Calculated properties

## OH-terminated amorphous SiO2 (4.1 OH nm⁻²), reaction C3H9Si* + H2 → C3H10Si + H* at a full inhibitor layer of (dimethylamino)trimethylsilane (bound by SiMe3(NMe2) + H* → SiC3H9* + C2H7N; 2.8 per nm²), cell footprint 1.45 nm², gas pressure set to 10 Pa
transition-state theory on rev-vdW-DF2//r²SCAN+rVV10 results
remark: r2SCAN+rVV10 missed its lab check on layers' densities and losses; one patch of a glass that a learned potential made; the loss may only thin the layer; the slab has a lower form
log₁₀ of the net reaction rate per surface site (s⁻¹) at 150 °C, side reactions ignored: -25.9
log₁₀ of the net reaction rate per surface site (s⁻¹) at 250 °C, side reactions ignored: -20.4
log₁₀ of the net reaction rate per surface site (s⁻¹) at 350 °C, side reactions ignored: -16.7
log₁₀ of the net reaction rate per surface site (s⁻¹) at 450 °C, side reactions ignored: -14.0